Cu8Mg3Sc [P3m1] was studied in r2SCAN meta-GGA, where its shortest Cu–Cu distance equals 2.43 angstrom, its dNN(Mg–Cu) equals 2.83 angstrom and its dNN(Sc–Cu) equals 2.89 angstrom.

Within r²SCAN+U, MnFeSbO6 [P42nm] is found to have a dNN(Mn–O) of 1.91 angstrom, a dNN(Sb–O) of 1.98 angstrom and a dNN(Fe–O) of 1.99 angstrom.

Within r2SCAN meta-GGA, IrBiP [P21/c] is found to have a dNN(Ir–P) of 2.34 angstrom and a dNN(Bi–P) of 2.67 angstrom.

Ta3Mo2 [I4/mmm] was studied in r2SCAN meta-GGA, where its dNN(Ta–Mo) equals 2.76 angstrom.

Within r2SCAN meta-GGA, Cd7Na6S10 [Cm] is found to have a dNN(Cd–S) of 2.46 angstrom and a dNN(Na–S) of 2.70 angstrom.

Within r²SCAN+rVV10, Bi2Y [I4/mcm] is found to have a shortest Bi–Bi distance of 3.14 angstrom and a dNN(Y–Bi) of 3.26 angstrom.

MgN2STi4 [P-6m2] was studied in r2SCAN meta-GGA, where its dNN(Ti–N) equals 2.07 angstrom, its dNN(Ti–S) equals 2.47 angstrom and its dNN(Mg–Ti) equals 3.09 angstrom.

CeLa3Na4S8 [R-3m] was studied in r²SCAN+rVV10, where its dNN(Ce–S) equals 2.87 angstrom, its dNN(La–S) equals 2.89 angstrom and its dNN(Na–S) equals 2.96 angstrom.

BiMnO5V [P-1] was studied in r²SCAN+U, where its dNN(V–O) equals 1.67 angstrom, its dNN(Mn–O) equals 2.00 angstrom and its dNN(Bi–O) equals 2.05 angstrom.

Within r²SCAN+U, AgCl6MgPu [P-31c] is found to have a dNN(Mg–Cl) of 2.52 angstrom, a dNN(Pu–Cl) of 2.74 angstrom and a dNN(Ag–Cl) of 2.79 angstrom.

Within r2SCAN meta-GGA, Ta6NbRh [Amm2] is found to have a dNN(Ta–Rh) of 2.79 angstrom, a dNN(Ta–Nb) of 2.81 angstrom and a shortest Ta–Ta distance of 2.83 angstrom.

Within r2SCAN meta-GGA, CaNbO7Si2 [C2] is found to have a dNN(Si–O) of 1.61 angstrom, a dNN(Nb–O) of 1.99 angstrom and a dNN(Ca–O) of 2.26 angstrom.

Al3NiSr [Pnma] was studied in r2SCAN meta-GGA, where its dNN(Ni–Al) equals 2.36 angstrom and its dNN(Sr–Al) equals 3.17 angstrom.

NPtTaTi2 [P4/mmm] was studied in r2SCAN meta-GGA, where its dNN(Ti–N) equals 2.04 angstrom, its dNN(Ta–N) equals 2.10 angstrom and its dNN(Ta–Pt) equals 2.89 angstrom.

B3MgNi7 [I4_1/amd] was studied in r2SCAN meta-GGA, where its shortest B–B distance equals 1.81 angstrom, its dNN(Ni–B) equals 1.98 angstrom and its dNN(Mg–Ni) equals 2.50 angstrom.

Within r2SCAN meta-GGA, FeGe2MnY [I-4m2] is found to have a dNN(Fe–Ge) of 2.46 angstrom, a dNN(Mn–Ge) of 2.46 angstrom and a dNN(Y–Ge) of 3.09 angstrom.

C2PtZr4 [Cmcm] was studied in r2SCAN meta-GGA, where its dNN(Zr–C) equals 2.29 angstrom and its dNN(Zr–Pt) equals 2.65 angstrom.

Within r2SCAN meta-GGA, AlCoNiZn [F-43m] is found to have a dNN(Co–Al) of 2.47 angstrom, a dNN(Co–Zn) of 2.47 angstrom and a dNN(Ni–Zn) of 2.47 angstrom.

Within r²SCAN+rVV10, La5PSe4 [I4/mmm] is found to have a dNN(La–P) of 2.93 angstrom and a dNN(La–Se) of 3.04 angstrom.

Within r²SCAN+rVV10, IS2SbSr [P2_1/m] is found to have a dNN(Sb–S) of 2.42 angstrom, a dNN(Sr–S) of 2.92 angstrom and a dNN(Sr–I) of 3.25 angstrom.

Within r2SCAN meta-GGA, Sr2Pd3Si5 [Ibam] is found to have a dNN(Pd–Si) of 2.48 angstrom, a shortest Si–Si distance of 2.49 angstrom and a dNN(Sr–Si) of 3.18 angstrom.

Cs4O4Pb [P2_1/c] was studied in r²SCAN+rVV10, where its dNN(Pb–O) equals 2.07 angstrom and its dNN(Cs–O) equals 2.80 angstrom.

Zn12Zr [I4/mmm] was studied in r2SCAN meta-GGA, where its shortest Zn–Zn distance equals 2.52 angstrom and its dNN(Zr–Zn) equals 3.02 angstrom.

LaNi6Y2 [P6/mmm] was studied in r2SCAN meta-GGA, where its shortest Ni–Ni distance equals 2.26 angstrom, its dNN(Y–Ni) equals 3.00 angstrom and its dNN(La–Ni) equals 3.02 angstrom.

BiCl6Cu2Tl [R-3] was studied in r²SCAN+rVV10, where its dNN(Cu–Cl) equals 2.21 angstrom, its dNN(Bi–Cl) equals 2.73 angstrom and its dNN(Tl–Cl) equals 3.12 angstrom.

Cu2KNbS4 [Ama2] was studied in r2SCAN meta-GGA, where its dNN(Nb–S) equals 2.28 angstrom, its dNN(Cu–S) equals 2.31 angstrom and its dNN(K–S) equals 3.40 angstrom.

Within r2SCAN meta-GGA, Ba2CuPt6Si [R-3m] is found to have a dNN(Pt–Si) of 2.43 angstrom, a dNN(Pt–Cu) of 2.48 angstrom and a dNN(Ba–Cu) of 3.08 angstrom.

Within r2SCAN meta-GGA, Ca3O6Ta [C2/m] is found to have a dNN(Ta–O) of 1.97 angstrom and a dNN(Ca–O) of 2.28 angstrom.

PdPt4V5 [P4/mmm] was studied in r2SCAN meta-GGA, where its shortest Pd–Pd distance equals 2.71 angstrom, its shortest Pt–Pt distance equals 2.71 angstrom and its shortest V–V distance equals 2.71 angstrom.

Within r2SCAN meta-GGA, ScNiZnAl [F-43m] is found to have a dNN(Ni–Al) of 2.67 angstrom, a dNN(Sc–Ni) of 2.67 angstrom and a dNN(Sc–Zn) of 2.67 angstrom.

Pt6Si5 [P2_1/m] was studied in r2SCAN meta-GGA, where its dNN(Pt–Si) equals 2.34 angstrom.

C15H13Br2CoN5S [P-1] was studied in r²SCAN+rVV10, where its dNN(C–H) equals 1.08 angstrom, its dNN(C–N) equals 1.15 angstrom, its shortest N–N distance equals 1.31 angstrom, its shortest C–C distance equals 1.39 angstrom, its dNN(C–S) equals 1.71 angstrom and its dNN(Co–N) equals 1.94 angstrom.